Calculated properties

Compound & Space group & Method & Remark & Formation energy [eV per atom] \\
\hline
PPbF$_7$ & P$\bar{1}$ & r2SCAN+rVV10 & - & -2.8 \\
W$_3$NbS$_6$Te$_2$ & Imm2 & rev-vdW-DF2 & doubtful: it includes the strain energy of another functional's geometry & -0.8 \\